Relaxed structures from a DFT study of Sc on Al's site next to interstitial H in AlN (P63mc)

They can include metastable forms, forms that only their symmetry keeps from distorting, and reference structures, such as a clean host or a free molecule. Many lattices were held, and may come from another functional. Learned potentials proposed many of the starting structures, and made any amorphous part.

A supercell with the defect (79 Al, 1 H, 80 N and 1 Sc atoms, net moment 1 μB), relaxed in HSE06:
161
Lattice="-12.4285 0 0 6.2142 -5.3817 9.9579 -1.5536 13.4542 0" pbc="T T T"
Al -7.756 4.491 0.003
Al -4.661 4.482 0.001
Al -1.564 4.499 0
Al -9.311 7.158 0.004
Al -6.212 7.175 0.001
Al -3.12 7.163 0.003
Al -6.219 12.56 0.003
H -9.316 0.006 0.863
N -7.754 -0.902 1.92
N -4.658 -0.894 1.903
N -1.558 -0.898 1.899
N -9.316 1.81 1.92
N -6.212 1.792 1.898
N -3.105 1.793 1.899
N 0 1.798 1.9
N -10.877 4.486 1.899
N -7.762 4.489 1.906
N -4.66 4.483 1.904
N -1.555 4.486 1.9
N -9.318 7.169 1.906
N -6.212 7.174 1.904
N -3.112 7.169 1.905
N -0.001 7.176 1.897
N -10.872 9.863 1.897
N -7.765 9.863 1.903
N -4.663 9.866 1.903
N -1.558 9.861 1.898
N -10.883 -0.902 2.024
Al -10.88 0.913 2.524
Al -7.757 0.903 2.505
Al -4.658 0.898 2.491
Al -1.552 0.897 2.488
Al -9.321 3.607 2.495
Al -6.213 3.586 2.488
Al -3.104 3.587 2.487
Al -0.002 3.593 2.491
Al -10.877 6.28 2.487
Al -7.762 6.281 2.498
Al -4.664 6.276 2.496
Al -1.553 6.279 2.487
Al -9.32 8.966 2.487
Al -6.213 8.966 2.494
Al -3.11 8.965 2.486
Al -0.001 8.97 2.486
Al -10.864 11.647 2.523
Al -1.575 11.648 2.515
Al -7.752 11.655 2.495
Al -4.662 11.662 2.49
N -9.311 -1.801 4.413
N -6.21 -1.79 4.391
N -3.108 -1.789 4.387
N -0.012 -1.8 4.408
N -7.767 0.899 4.399
N -4.66 0.898 4.391
N -1.55 0.897 4.389
N 1.552 0.911 4.414
N -9.324 3.592 4.391
N -6.215 3.582 4.384
N -3.103 3.585 4.385
N -0.001 3.59 4.392
N -7.764 6.281 4.403
N -4.665 6.278 4.402
N -1.551 6.278 4.384
N 1.55 6.278 4.385
N -9.324 8.969 4.383
N -6.214 8.967 4.401
N -3.105 8.969 4.382
N 0.001 8.971 4.387
Al -7.764 -0.896 4.987
Al -4.658 -0.896 4.982
Al -1.557 -0.895 4.986
Al 1.552 -0.898 4.97
Al -9.32 1.799 4.987
Al -6.212 1.792 4.984
Al -3.104 1.792 4.978
Al -0.004 1.799 4.989
Al -7.766 4.478 4.973
Al -4.659 4.473 4.967
Al -1.554 4.486 4.979
Al 1.551 4.487 4.981
Al -9.328 7.177 4.97
Al -6.214 7.175 5.001
Al -3.101 7.177 4.966
Al -0.001 7.176 4.976
Al -7.775 9.87 4.969
Al -4.654 9.872 4.968
Al -1.553 9.862 4.982
Al 1.554 9.861 4.987
N -6.232 -3.575 6.859
N -3.094 -3.577 6.859
N 0.006 -3.588 6.877
N 3.105 -3.59 6.884
N -7.771 -0.892 6.883
N -4.659 -0.899 6.882
N -1.551 -0.895 6.883
N 1.553 -0.898 6.876
N -6.213 1.789 6.882
N -3.104 1.786 6.877
N -0.002 1.796 6.886
N 3.105 1.791 6.883
N -7.771 4.466 6.865
N -4.658 4.46 6.858
N -1.555 4.484 6.88
N 1.552 4.484 6.881
N -9.337 7.181 6.863
N -6.216 7.175 6.932
N -3.094 7.18 6.857
N -0.002 7.176 6.874
Al -7.808 6.255 7.443
Al -4.622 6.25 7.43
Al -6.218 9.018 7.431
Al -6.219 -1.786 7.468
Al -3.102 -1.789 7.473
Al 0.002 -1.794 7.466
Al 3.105 -1.792 7.465
Al -7.77 0.899 7.471
Al -4.658 0.896 7.47
Al -1.551 0.896 7.473
Al 1.551 0.894 7.467
Al -6.214 3.584 7.464
Al -3.103 3.577 7.468
Al -0.002 3.589 7.472
Al 3.101 3.581 7.471
Al -1.551 6.28 7.469
Al 1.545 6.279 7.467
Al -3.102 8.971 7.453
Al 0 8.968 7.469
Al 3.106 8.97 7.465
N -1.534 -4.473 9.348
N -4.677 -4.304 9.297
N -4.519 6.174 9.295
N 4.514 6.194 9.316
N 1.558 -4.483 9.37
N 4.661 -4.485 9.37
N -6.231 -1.757 9.367
N -3.091 -1.768 9.373
N 0.005 -1.793 9.37
N 3.106 -1.792 9.369
N -4.659 0.9 9.37
N -1.544 0.894 9.372
N 1.548 0.889 9.369
N 4.654 0.906 9.371
N -6.216 3.588 9.368
N -3.086 3.553 9.368
N -0.001 3.584 9.371
N 3.083 3.56 9.37
N -1.535 6.277 9.37
N 1.524 6.275 9.367
Sc -6.207 7.18 9.876
Al -3.095 -3.562 9.951
Al 0.008 -3.584 9.954
Al 3.107 -3.585 9.956
Al -6.234 -3.539 9.953
Al -4.66 -0.894 9.955
Al -6.216 1.791 9.955
Al -4.631 4.441 9.951
Al 4.629 4.449 9.953
Al -1.551 4.482 9.956
Al 1.546 4.483 9.957
Al -3.086 7.174 9.951
Al 3.064 7.167 9.954
